Crystal  Symmetry  Method  Calculated density [g/cm³]  Energy relative to competing phases [meV per atom]  Cohesion energy [eV per atom]  DOS(EF) [per eV per atom]
Ti2NbAl2  P21/m, No. 11  DFT (r2SCAN)  4.86  42  4.96  0.48